Relaxed structures from a DFT study of cleavage through a sheet of Cr on Mo sites in the (001) plane of MoSi2 (I4/mmm); C11b structure, 2.44 Cr per nm² or 1 per 4 primitive cells of the plane, neutral cell, cut between atomic planes 1.33 Å apart, with Si outermost on both sides

They can include metastable forms, forms that only their symmetry keeps from distorting, and reference structures, such as a clean host or a free molecule. Many lattices were held, and may come from another functional. Learned potentials proposed many of the starting structures, and made any amorphous part.

A slab (1 Cr, 11 Mo and 24 Si atoms), relaxed in r2SCAN with the first 12 atoms held:
36
Lattice="6.4041 0 0 0 6.4041 0 0 0 22.9" pbc="T T F"
Si 1.602 1.601 10.159
Si 4.804 1.601 10.159
Si 1.602 4.803 10.159
Si 4.804 4.803 10.159
Mo 0.001 0 11.446
Mo 3.203 0 11.446
Mo 0.001 3.202 11.446
Mo 3.203 3.202 11.446
Si 1.602 1.601 12.734
Si 4.804 1.601 12.734
Si 1.602 4.803 12.734
Si 4.804 4.803 12.734
Si 0.001 0 6.363
Si 3.204 0 6.363
Si 0.001 3.202 6.363
Si 3.204 3.202 6.363
Mo 1.602 1.601 7.57
Mo 4.804 1.601 7.571
Mo 1.602 4.803 7.57
Mo 4.804 4.803 7.57
Si 0.001 0 8.849
Si 3.203 0 8.849
Si 0.001 3.202 8.849
Si 3.203 3.202 8.849
Si 3.211 0.008 14.033
Si 6.397 0.008 14.033
Si 3.211 3.194 14.033
Si 6.397 3.194 14.033
Cr 4.804 1.601 15.211
Mo 1.602 1.601 15.305
Mo 4.804 4.803 15.305
Mo 1.602 4.803 15.356
Si 3.288 0.084 16.484
Si 6.321 0.084 16.484
Si 3.288 3.117 16.484
Si 6.321 3.117 16.484

A periodic cell of the crystal with a sheet of the guest (CrMo11Si24), relaxed in r2SCAN with its height free:
{"group": "C2/m", "cell": {"a": 9.057, "b": 9.057, "c": 11.891, "beta": 100.98}, "sites": [["Cr", "2d", 0, 0.5, 0.5], ["Mo", "2c", 0, 0, 0.5], ["Mo", "4f", 0.25, 0.25, 0.5], ["Mo", "4i", 0.1665, 0.5, 0.1674], ["Mo", "4i", 0.1672, 0, 0.1674], ["Mo", "8j", 0.0831, 0.2504, 0.8326], ["Si", "4i", 0.0551, 0.5, 0.7206], ["Si", "4i", 0.0555, 0, 0.722], ["Si", "4i", 0.1107, 0, 0.9425], ["Si", "4i", 0.1107, 0.5, 0.9427], ["Si", "4i", 0.2192, 0.5, 0.3917], ["Si", "4i", 0.2266, 0, 0.3917], ["Si", "8j", 0.0271, 0.2537, 0.6083], ["Si", "8j", 0.1392, 0.25, 0.057], ["Si", "8j", 0.1943, 0.25, 0.277]]}
